DFT results

monoclinic AgAu₃La₄ (Pm, monoclinic), substitutional zinc impurity at the silver site, 1 out of 4 by DFT-PBEsol → near-Fermi-level density of states (DOS, window half-width ≈ 0.4 eV) 0.906 states/eV per atom
A15 AuNb₃, substitutional gallium impurity at the gold site, 1 out of 8 by r²SCAN+SOC → near-Fermi-level density of states (DOS, window half-width ≈ 0.4 eV) 1.081 states/eV per atom
tetragonal PdZr₂Hf (P4/mmm, tetragonal) by DFT-HSE06 → near-Fermi-level density of states (DOS, window half-width ≈ 0.4 eV) 0.785 states/eV per atom
cubic HgEu (Pm3̄m, cubic) by DFT-r2SCAN → near-Fermi-level density of states (DOS, window half-width ≈ 0.4 eV) 2.161 states/eV per atom, spin polarization P close to the Fermi level 70.93 %, largest on-site spin moment 6.942 Bohr magnetons
trigonal Cu₇Ni₅ (P3m1, trigonal) by optB88-vdW → near-Fermi-level density of states (DOS, window half-width ≈ 0.4 eV) 0.929 states/eV per atom, spin polarization P close to the Fermi level -32.07 %, largest on-site spin moment 0.437 Bohr magnetons
hexagonal AlTaZrC (P6₃mc, hexagonal), substitutional oxygen impurity at the carbon site, dopant: O, 5.56% by r²SCAN-L → near-Fermi-level density of states (DOS, window half-width ≈ 0.4 eV) 0.339 states/eV per atom
trigonal Ga₃Sc₉O₂ (P3̄m1, trigonal), neutral vacant scandium site (13-fold site), 28-atom host supercell by DFT-HSE06 → near-Fermi-level density of states (DOS, window half-width ≈ 0.4 eV) 0.635 states/eV per atom
orthorhombic Rh₅VHf₂ (Pbam, orthorhombic), substitutional titanium impurity at the hafnium site, 1 out of 8 by DFT-r2SCAN → near-Fermi-level density of states (DOS, window half-width ≈ 0.4 eV) 0.652 states/eV per atom
TaPd6Te (P4/mmm), neutral Pd vacancy (next to 8 Pd, 2 Ta and 2 Te), 32-atom cell by DFT-HSE06 → near-Fermi-level density of states (DOS, window half-width ≈ 0.4 eV) 0.362 states/eV per atom
D024 Pd₃Zr (P6₃/mmc, hexagonal) by optB88-vdW → near-Fermi-level density of states (DOS, window half-width ≈ 0.4 eV) 0.211 states/eV per atom
anti-rutile Ti₂N, neutral vacant titanium site, 24-atom host supercell by DFT (LDA) → near-Fermi-level density of states (DOS, window half-width ≈ 0.4 eV) 0.637 states/eV per atom
cubic Ag₃CrSe₄ (P4̄3m, cubic), substitutional cadmium impurity at the silver site, dopant: Cd, 16.7% by DFT-r2SCAN → near-Fermi-level density of states (DOS, window half-width ≈ 0.4 eV) 0.428 states/eV per atom, spin polarization P close to the Fermi level 37.51 %, total spin magnetic moment of the cell 3.248 Bohr magnetons, largest on-site spin moment 2.251 Bohr magnetons
monoclinic Ti₂TaSi₃ (P2/m, monoclinic) by DFT-r2SCAN → near-Fermi-level density of states (DOS, window half-width ≈ 0.4 eV) 0.529 states/eV per atom
rhombohedral Co₈Zr₃Sc (R3m, rhombohedral) by DFT-HSE06 → near-Fermi-level density of states (DOS, window half-width ≈ 0.4 eV) 0.779 states/eV per atom
Mo3RuC2N2 (P-3m1), W substituting for Mo (next to 3 C and 3 N), 1 in 12 by DFT-r2SCAN → near-Fermi-level density of states (DOS, window half-width ≈ 0.4 eV) 0.534 states/eV per atom
orthorhombic GaTlPd₄Nb₂ (Pmmm, orthorhombic) by DFT-HSE06 → near-Fermi-level density of states (DOS, window half-width ≈ 0.4 eV) 0.537 states/eV per atom
rhombohedral W₄Ti₄C₅ (R3m, rhombohedral), substitutional boron impurity at the carbon site (site 2 of 3), 1 out of 10 by DFT (LDA) → near-Fermi-level density of states (DOS, window half-width ≈ 0.4 eV) 0.460 states/eV per atom
tetragonal Ga₄Pt₃RuY₂ (P4̄m2, tetragonal) by optB88-vdW → near-Fermi-level density of states (DOS, window half-width ≈ 0.4 eV) 0.515 states/eV per atom
monoclinic Ni₅Fe₃Mn₄ (Cm, monoclinic) by DFT-PBEsol (remark: not the ground state; doubtful) → near-Fermi-level density of states (DOS, window half-width ≈ 0.4 eV) 1.296 states/eV per atom, spin polarization P close to the Fermi level -6.70 %, largest on-site spin moment 2.102 Bohr magnetons
tetragonal InPd₆Hf (P4/mmm, tetragonal), neutral indium on the palladium site (next to 4 In and 8 Pd), 32-atom host supercell by DFT-r2SCAN → near-Fermi-level density of states (DOS, window half-width ≈ 0.4 eV) 0.184 states/eV per atom
monoclinic Pb₃AlCa₈Ba₄ (Cm, monoclinic) by DFT-r2SCAN → near-Fermi-level density of states (DOS, window half-width ≈ 0.4 eV) 0.641 states/eV per atom, mixing enthalpy with respect to Cmcm BaCa₂Al and Cmcm BaCa₂Pb 0.385 meV atom⁻¹
TaNb2VN4 (P-6m2) by DFT-HSE06 (remark: doubtful: the average over energy may be far from the value at the Fermi level itself, and can even change the other way) → near-Fermi-level density of states (DOS, window half-width ≈ 0.4 eV) 0.057 states/eV per atom
hexagonal Al₂Fe₃Ge (P6₃/mmc, hexagonal), substitutional ruthenium impurity at the iron site, 1 out of 18 by DFT-r2SCAN → near-Fermi-level density of states (DOS, window half-width ≈ 0.4 eV) 0.471 states/eV per atom, spin polarization P close to the Fermi level -21.21 %, total spin magnetic moment of the cell 32.73 Bohr magnetons, largest on-site spin moment 2.174 Bohr magnetons
orthorhombic ordered Ga₀.₇₅Al₀.₂₅Sb (I222, orthorhombic), substitutional cadmium impurity at the gallium site (site 2 of 2), 1 out of 9 by rMS-RPBEl → near-Fermi-level density of states (DOS, window half-width ≈ 0.4 eV) 0.388 states/eV per atom
orthorhombic CuPt₃La₄ (Pmm2, orthorhombic) by DFT-HSE06 → near-Fermi-level density of states (DOS, window half-width ≈ 0.4 eV) 0.676 states/eV per atom
tetragonal Co₈Ta₃Ti (P4̄m2, tetragonal), substitutional tin impurity at the tantalum site (next to 12 Co and 4 Ta), 1 out of 6 by DFT-r2SCAN → near-Fermi-level density of states (DOS, window half-width ≈ 0.4 eV) 1.032 states/eV per atom, spin polarization P close to the Fermi level -6.91 %, total spin magnetic moment of the cell 21.28 Bohr magnetons, largest on-site spin moment 1.537 Bohr magnetons
monoclinic Nb₂PdS₆ (C2/m, monoclinic) by MS-PBEl → near-Fermi-level density of states (DOS, window half-width ≈ 0.4 eV) 0.129 states/eV per atom
YNiSn (P31m) by DFT (LDA) → near-Fermi-level density of states (DOS, window half-width ≈ 0.4 eV) 0.462 states/eV per atom
cubic Al₄Fe₇Ge₆ (Im3̄m, cubic) by DFT (LDA) (remark: doubtful) → near-Fermi-level density of states (DOS, window half-width ≈ 0.4 eV) 0.585 states/eV per atom, spin polarization P close to the Fermi level -64.61 %, largest on-site spin moment 1.728 Bohr magnetons
orthorhombic SnGa₃Co₂ (Fmm2, orthorhombic) by DFT-PBEsol → near-Fermi-level density of states (DOS, window half-width ≈ 0.4 eV) 0.644 states/eV per atom
tetragonal CuAg₄ (I4/mmm, tetragonal), substitutional zinc impurity at the silver site (next to 8 Ag and 4 Cu), 1 out of 20 by DFT (LDA) → near-Fermi-level density of states (DOS, window half-width ≈ 0.4 eV) 0.258 states/eV per atom
Au7Bi (Fm-3m) by r²SCAN+D3(BJ)-ATM+SOC → near-Fermi-level density of states (DOS, window half-width ≈ 0.4 eV) 0.337 states/eV per atom